When a gallium dopant on a silicon site (Ga_Si) in edgarbaileyite (Hg6Si2O7) (on 1 of 4 sublattice sites) is calculated with DFT-PBEsol, the unit cell dimension a is 11.96 Å, the unit cell dimension b is 7.527 Å, the lattice parameter c is 5.995 Å, the mean dopant–neighbour distance over the 4 closest atoms is 1.833 Å and the relative variation of the volume per atom is -0.089 %.
When ordered Si0.5Ge0.5 [C2/c, monoclinic] is calculated with DFT-r2SCAN, the unit cell dimension a is 9.582 Å, the unit cell dimension b is 6.800 Å and the lattice parameter c is 6.787 Å.